Simulation summary

Cu$_2$Ti$_3$O$_7$ in P$\bar{1}$ was studied in r2SCAN+U, where its theoretical density equals 4.29 g/cm^3 and its energy relative to competing phases equals 43 meV atom⁻¹.